Computed values

* stibnite Sb2S3 [Pnma], tantalum-for-antimony substitution (5-fold site), 1 in every 16 substituted: HSE06 hybrid DFT (remark: doubtful: it includes the strain energy of another functional's geometry) substitution energy -0.31 eV